Task: estimate the r²SCAN+rVV10 result for InGaAs$_{2}$(100) [zincblende (110)]/tetragonal BaTiO$_{3}$(100).
Answer: ideal work of separation 0.70 J/m2, minimum distance across the interface d$_{min}$ 2.25 Å and interface dipole 0.04 eV